Calculated properties

Formula; Symmetry; Case; Functional; Remark; Principal ⁶⁹Ga hyperfine value (smallest in size) [MHz]; Principal ⁶⁹Ga hyperfine value (middle in size) [MHz]; Principal ⁶⁹Ga hyperfine value (largest in size) [MHz]
beta-Ga2O3; C2/m; Ca on Ga's site next to Ge on Ga's site, charge +1, spin 1/2, on the Ga site with 4 O at a mean 1.84 Å and the Ga site with 6 O at a mean 2.00 Å, about C1 symmetry, nucleus: Ga with 4 O at 1.81 to 1.91 Å, 1.91 Å from the atom with the most spin; HSE06; the isotropic part lacks core polarization; -69.9; -74.4; -76.6
zinc-blende gallium(III) arsenide; F4̄3m, cubic; Sn_Ga–N_As center, charge 0, spin 1/2, about C3v symmetry, nucleus: Ga with 4 As at 2.46 Å, 10.39 Å from the atom with the most spin, mean of 3 alike; HSE06; the isotropic part lacks core polarization; 35.7; 36.1; 39.6
zinc-blende gallium(III) phosphide; -; point defect Ga_P, charge 0, spin 1, about C3v symmetry, nucleus: Ga with 4 P at 2.35 to 2.36 Å, 6.05 Å from the atom with the most spin, mean of 3 alike; HSE06; "the ground state is unsure; the isotropic part lacks core polarization"; 9.56; 9.72; 14.9
wurtzite gallium(III) nitride; P6₃mc, hexagonal; Cd_Ga–As_N center, charge 0, spin 1/2, about Cs symmetry, nucleus: Ga with 4 N at 1.93 to 1.95 Å, 4.93 Å from the atom with the most spin, mean of 2 alike; HSE06; the isotropic part lacks core polarization; 11.6; 11.8; 18.7
HfZrO4; Pc; C on O's site next to Ga on Hf's site, polar orthorhombic phase, Hf and Zr in alternate (001) planes, charge 0, spin 1/2, on the O site with 2 Hf and 1 Zr at a mean 2.11 Å, about C1 symmetry, nucleus: Ga with 3 O at 1.83 to 1.97 Å and 1 C at 1.90 Å, part of the defect, 1.9 Å from the atom with the most spin; HSE06; "this charge is never the stable one; the isotropic part lacks core polarization"; -212; -233; -236